Compound; Functional; Remark; Rate per path of exchange with a surface atom (25 °C) [s⁻¹]; Rate per path of exchange with a surface atom (100 °C) [s⁻¹]; Rate per path of exchange with a surface atom (250 °C) [s⁻¹]; Rate per path of exchange with a surface atom (400 °C) [s⁻¹]
single Co adatom on the Cu(100) surface whose outermost layer is one-quarter Sn; transition-state theory on RPBE with r2SCAN+rVV10's prefactor; "not checked against measurements; the adatom is metastable, as it's lower once it enters or rearranges the surface; the added element's arrangement is assumed; the prefactor is assumed, and may be tenfold off"; 3.7e+07; 3.9e+08; 5.8e+09; 2.6e+10